compound	method	remark	conduction band discontinuity ΔEc (positive if higher in AlP) [eV]
F-43m AlP(110) on F-43m AlAs(110)	r2SCAN+rVV10	this method missed its lab check	-0.46